Simulation summary

With GGA-PBEsol, we obtain for the band of the bend of OH bonded to Si (mixed with the Si-O stretch of OH bonded to Si; 2 modes per cell) at the reacting site before the step O-SiMe3* + InMe3 → O-InMe2* + SiMe4 (earlier: SiMe3(NMe2) binds at O-H and loses NMe2 as HNMe2) on α-cristobalite SiO<sub>2</sub>(101) surface with 4.9 single silanol groups per nm² (in-plane cell area of 1.6 nm²) (remark: such values missed their lab check in r2SCAN+rVV10) a harmonic wavenumber (intensity-weighted mean) of 885 cm-1.

With GGA-PBEsol, we obtain for the band of the skeletal bend at C bonded to three C and Ru (2 modes per cell) at the reacting site after the step Ru(dmbd)(CO)3 → Ru(dmbd)(CO)2* + CO (dmbd = 2,3-dimethylbutadiene) on β-Si<sub>3</sub>N<sub>4</sub>(0001) with 6.0 NH<sub>2</sub>/nm² and 6.0 NH/nm² (in-plane cell area of 1.5 nm²) (remark: such values missed their lab check in r2SCAN+rVV10; the product may have lower forms) a harmonic wavenumber (intensity-weighted mean) of 431 cm-1.

With GGA-PBEsol, we obtain for the band of the O-H stretch of OH bonded to Hf (one mode per cell) at the reacting site before the step OH* + MeSO3H → O3SMe* + H2O on HfO<sub>2</sub>(-111) (monoclinic, hydroxylated, terminal OH 2.3/nm², bridging OH 2.3/nm²) (in-plane cell area of 1.3 nm²) (remark: such values missed their lab check in r2SCAN+rVV10) a harmonic wavenumber of 3704 cm-1.

With rev-vdW-DF2, we obtain for the band of the antisymmetric Ru-N stretch of NH2 bonded to two Ru (one mode per cell) at the reacting site before the step NH2* → NH* + H* (earlier: NH2 is adsorbed alone) on bare (0001)-oriented Ru (in-plane cell area of 1.0 nm²) (remark: such values missed their lab check in r2SCAN+rVV10) a harmonic wavenumber of 330 cm-1.

With r2SCAN+rVV10, we obtain for the band of the bend of OH bonded to two Al (the lower in wavenumber of 2 such; 2 modes per cell) at the reacting site before the step O-H* + RuCp2 → O-Ru(C5H5)* + CpH on OH-terminated α-Al<sub>2</sub>O<sub>3</sub>(0001) with 15.3 bridging OH nm⁻² (in-plane cell area of 1.4 nm²) (remark: such values missed their lab check in r2SCAN+rVV10; less sure, as it couples to atoms that were held) a harmonic wavenumber (intensity-weighted mean) of 789 cm-1 and a harmonic wavenumber with D in place of H of 626 cm-1.

With HSE06 at r2SCAN's lattice, we obtain for a pair made of H in an interstitial position and H in an interstitial position in A-type lanthanum oxide (charge 0, C2h symmetry, local vibrational mode: the highest of 4, mainly a stretch of H-H) a harmonic wavenumber of 4258 cm-1.

Calculations on the band of the O-H stretch of OH bonded to Ga and In (2 modes per cell) at the reacting site before the step O-H* + AlMe3 → O-AlMe2* + CH4 on InGaZnO<sub>4</sub> (amorphous, surface OH: 6.9 nm⁻²) (in-plane cell area of 1.2 nm²) with GGA-PBEsol (remark: such values missed their lab check in r2SCAN+rVV10; one small patch, and a learned potential made the glass) yield a harmonic wavenumber (intensity-weighted mean) of 3684 cm-1.

Calculations on a pair made of N at a substitutional site and N at a substitutional site in diamond-cubic germanium (Fd-3m, cubic) (at the measured lattice, charge 0, D3d symmetry, local vibrational mode: the 2nd highest of 3, shared by the defect's N and N, 2-fold degenerate) with r²SCAN (remark: a nearby empty level may soften the modes too much; the cell may be too small) yield a harmonic wavenumber of 562 cm-1, a harmonic wavenumber (64-site cell, one k-point) of 583 cm-1 and a harmonic wavenumber (¹⁵N in place of ¹⁴N at both of the defect's N) of 544 cm-1.